Fe2PtNiN (P4/mmm, No. 123), Co_Fe, 1/12 substitution; DFT (r2SCAN); substitution energy: 0.36 eV
intermetallic ZrNiGa (No. 189), Hf substituting for Zr, 1 out of 9; r²SCAN+SOC (remark: doubtful: it includes the strain energy of another functional's geometry); substitution energy: 0.07 eV